Calculated properties

Q: What does r2SCAN give for Co2NiBe3 in P-3m1, trigonal?
A: The modulus of rigidity is 141 GPa and the elastic modulus is 342 GPa.

Q: What does the study of doping limits (r2SCAN+rVV10, against HSE06's band edges) give for ordered W0.5Mo0.5SeS in P-6m2, hexagonal?
A: The n-type doping limit below the conduction band minimum is -1.31 eV.

Q: What does r2SCAN give for ScNi4Ge in Cmmm, orthorhombic?
A: The modulus of rigidity is 78 GPa and the elastic modulus is 203 GPa.

Q: What does PBEsol give for the (0001) surface of NaHf2N3 in P-3m1 (remark: may be polar)?
A: The γ_surf is 1.93 J m-2.